Compound, Symmetry, System, Theory, Remark, Result
bare GaN(10-10), -, "etch step HF(g) → F (on 1 Ga) + H (on 1 N) (HF splitting its H-F bond, starting over Ga and N), 0.99 nm² cell", rev-vdW-DF2//r²SCAN+rVV10, not checked against measurements, E(product) − E(separated reactants) -2.54 eV
trisilylamine adsorbed on α-cristobalite SiO2(101) with 4.9 single silanols per nm², -, "coverage 0.61 per nm², intact", r²SCAN+rVV10, -, surface deformation energy 0.04 eV; E_def(adsorbate) 0.05 eV; ΔE_int of the deformed adsorbate and slab -0.59 eV; non-local dispersion part of the adsorption energy -0.31 eV
nitrided SiO2/4H-SiC (polar faces), -, C atom (bonded to 4 Si at 1.87 to 1.94 Å; 1.4 Å into the 4H-SiC from the interface at the Si face (0001) of 4H-SiC) in a stack, PBEsol ΔSCF on HSE06 geometries, atoms' shifts narrowly missed their lab check; one small model of the interface, "C 1s XPS peak shift toward higher binding energy from the average position inside the 4H-SiC 0.04 eV; C 1s BE shift excluding final-state screening, referenced to the mean line in the interior of the 4H-SiC -0.04 eV; final-state screening component of the C 1s XPS shift from the mean line in the bulk-like region of the 4H-SiC 0.08 eV"
non-crystalline GeO2, -, "reaction Ge-O + H2O → Ge-OH + H-O of one molecule with one Ge-O bond, at one 1.75 Å bond picked for a low transition state, with the attacked Ge bonded to 4 O, and the leaving O to 2 Ge at an angle of 126° to the bond", transition-state theory on r²SCAN+rVV10, not checked against measurements; a learned potential made the glass; may be several orders of magnitude too high; no tunnelling or back reaction, "log₁₀ of the elementary-step rate constant in s⁻¹ once the molecule has reached the bond, at 25 °C 3.5; log10 of the rate in s⁻¹, normalized per bond, at the equilibrium gas loading for 1 bar and 25 °C 3.5"
"HBr-adsorbed rutile TiO2(110) (surface density 3.5 HBr nm⁻², no preadsorbed species)", -, 1.15 nm² cell, r²SCAN+rVV10, from a provisional projection; sensitive to the slab's thickness, "mean Br-Ti ICOHP for added Br bonded to 1 Ti -3.72 eV; avg. Br-Ti bond order from ICOBI, added Br on 1 Ti 0.86"
"SiF2/H(1 ML, fcc)/Ru(0001)", -, "coverage 0.99 per nm², intact", r²SCAN+rVV10, a bond of the surface opens, surface deformation energy 1.00 eV; E_def(adsorbate) 0.00 eV; ΔE_int of the deformed adsorbate and slab -3.38 eV; non-local dispersion part of the adsorption energy -0.27 eV; ΔE_ZPE on adsorption 0.07 eV; highest-frequency harmonic mode of the adsorbate 887 cm-1
gaseous SeCl(OMe), -, name: chloro(methoxo)selenium, ωB97M-V//ωB97X-D3(BJ), -, proportion of Se 4p character in the vertically ionised molecular orbital 76 %; proportion of Cl 3p character in the vertically ionised molecular orbital 16 %; proportion of O 2p character in the vertically ionised molecular orbital 6 %; rms radius of the orbital vacated by ionization without geometry relaxation 1.6 Å
a-HfO2/a-InGa3Zn2O8 interface with a nearby oxygen vacancy, -, "5.8 Å into the amorphous HfO2 from interface 1, total charge +2, reaction: H in the O vacancy + H on a nearby anion → the vacancy + H2", HISS, one path at one site in one model; not checked against measurements, barrier for the forward reaction 0.86 eV; reverse activation energy 0.42 eV; total-energy change from initial to final state 0.43 eV
amorphous 3:1:2 indium-gallium-zinc oxide, -, "O atom (neighbours Zn at 1.91 Å (which has 4 O), In at 2.03 Å (4 O), In at 2.12 Å (5 O)), defect-free, quenched sample 3, 1 eV broadening, energy scale calibrated to ZnO's measured peak", r²SCAN with a full core hole, not checked against measurements; a learned potential made the glass, "O K-edge XANES peak height (absolute cross section, peak 1 of 2) 0.95 Mb; oxygen K-edge photoabsorption cross section at peak 2 of 2 0.81 Mb"
hexagonal Ta5N6, P63/mcm, "Cu-on-Ta substitution, the lowest of the inequivalent sites", PBEsol on r²SCAN geometries, not checked against measurements, "defect formation energy of dissolved Cu, chemical potentials fixed by bulk Cu and bulk Ta 2.29 eV"
isolated B⁰–Br⁰ atom pair, -, "lowest electronic state found, relative to the separate atoms", scalar-relativistic Hartree-Fock, not checked against measurements, E_int at R = 0.9 Å 60.59 eV; E_int at R = 1 Å 37.73 eV; E_int at R = 1.1 Å 22.46 eV; E_int at R = 1.2 Å 12.47 eV; E_int at R = 1.3 Å 6.078 eV; E_int at R = 1.4 Å 2.067 eV
(10-10)-oriented β-Si3N4 with HF adsorbed on its bare surface to an areal density of 3.0 nm⁻², -, 1.32 nm² cell, r²SCAN+rVV10, "a rebuilt layer, which a real surface needn't reach; from a provisional projection", "initial mean ICOHP of intact N–Si backbonds, surface N later bonded to 1 added H -10.63 eV; mean ICOHP per intact N–Si back bond in the modified surface, surface N carrying 1 added H -8.55 eV"